Computed values

With LAK on r2SCAN geometries, we obtain for an O atom (bonded to 3 Ga; 3.57 Å from the defect) at interstitial H (charge -1; as a hydroxyl; nearest metals Ga at 2.3 Å, Zn at 2.4 Å, Ga at 2.6 Å, Ga at 3.1 Å and Zn at 3.2 Å) in amorphous Ga-Zn mixed oxide with a molar Ga-to-Zn ratio of 5:1 (remark: such values missed their lab check; a learned potential made the glass; metals trap two of the electrons) a ¹⁷O NMR quadrupolar coupling parameter C_Q of 5.29 MHz.

Calculations on diffusion of Cu along the fcc Rh Σ5 (310)[001] symmetric tilt GB with DFT (PBEsol) (remark: the same calculation in r2SCAN missed its lab check; may depend on the cell's width) yield an activation energy for diffusion along [001] (including any defect formation energy) of 2.15 eV, an activation energy for diffusion along [1-30] (including any defect formation energy) of 1.53 eV, an activation energy in the easiest direction minus the bulk value of -2.25 eV and an activation energy in the easiest direction minus the bulk value, plus the segregation energy of -2.46 eV.

Calculations on the reaction Si3H8* → SiH3SiH2* + SiH3* on Si-terminated PtSi(011) (axes b < a < c) precovered with 3.8 CH2CHCH2 per nm² (1.58 nm² cell) with optB88-vdW//rev-vdW-DF2 (remark: the same calculation in rev-vdW-DF2 missed its lab check on clean surfaces' barriers; the layer rearranges into a higher form than its reference, and a lower one may exist; a lower path, on which other bonds change too, may exist; the clean surface was searched harder than the layer) yield a ΔΔE_TS (covered − clean, each vs. gas phase) of 1.45 eV.

With HSE06 ΔSCF on r2SCAN+rVV10 geometries, we obtain for a Ga atom (bonded to 3 C, and to As of the surface) of intact adsorbed GaEt3 on pristine GaAs (110) facet (coverage 0.74 per nm²) (remark: its lab check passed, but had no case like this; its calibration, in a metal, may not carry over; at best metastable, as a reacted form is lower) a Ga 2p3/2 core ionization energy (relative to the vacuum level of the surface with no adsorbate, calibrated using one experimental peak) of 1120.81 eV.

Calculations on an O interstitial defect complexed with a Pt substitutional in silicon (net spin 1 μB at charge +1 and 0 μB at charge 0) with hybrid DFT (HSE06) yield a ΔQ in the one-dimensional configuration coordinate diagram (+1/0) of 1.73 amu^½ Å and a maximum ionic displacement between the +1 and 0 charge states of 0.10 angstrom.

With ωB97M-V/SMD//B3LYP-D4, we obtain for HF/H3O⁺-mediated cleavage of the Zr–N bond in aqueous solution (oxidised zirconium nitride surface modelled as a ZrF3-NH2 cluster) (3 further explicit waters, etchant at 1 mol/L, its parts already together, a path on which the metal first binds the new group) (remark: this method missed its lab check; the metal has fewer neighbors than in many solids, so may react far more easily than its film; the metal may hold too few waters; ωB97M-V's barriers on metals are below measured ones) a gas-phase electronic term ΔE‡_gas of the Gibbs energy of activation at 25 °C of 155.6 kJ mol⁻¹, an implicit solvation contribution to the free energy barrier at 25 °C of -106.2 kJ mol⁻¹, a ΔZPE‡ at 25 °C of -0.2 kJ mol⁻¹, a thermal enthalpy correction to ΔG‡ (excluding ZPE) at 25 °C of -2.1 kJ mol⁻¹ and a −TΔ‡S (25 °C) of 4.7 kJ mol⁻¹.

Calculations on Ge migration by the interstitial mechanism in TiTaN2 (I41/amd) (an ordered alloy) with DFT (r2SCAN) (remark: not checked against measurements) yield a barrier to long-range 3D migration of 2.22 eV, a highest saddle-point energy along the Ge diffusion path relative to bulk Ge of 11.19 eV, a relative energy of the true interstitial configuration, referenced to the most stable configuration with the atom on a host site of 1.08 eV and an activation energy for migration as a true interstitial, with no stop on a host atom's site of 1.44 eV.

Calculations on a Si dopant on a Ga site complexed with a Ca dopant on a Ga site in gallium nitride (in its lowest form at each charge) with hybrid DFT (HSE06) (remark: not checked against measurements) yield a thermodynamic transition level ε(+1/0) relative to the valence band maximum at a hydrostatic volumetric strain of -1.5% of 0.213 eV, a thermodynamic transition level ε(+1/0) relative to the valence band maximum at a hydrostatic volumetric strain of +1.5% of 0.230 eV, an ε(+1/0) − E_VBM at -2% biaxial (001) strain of 0.156 eV, an ε(+1/0) − E_VBM at +2% biaxial (001) strain of 0.146 eV, a Fermi level above EV at which the stable charge state changes between +1 and 0, for the lowest-energy defect orientation at -1% strain under uniaxial stress along [100] of 0.179 eV and a Fermi level above EV at which the stable charge state changes between +1 and 0, for the lowest-energy defect orientation at +1% strain under uniaxial stress along [100] of 0.197 eV.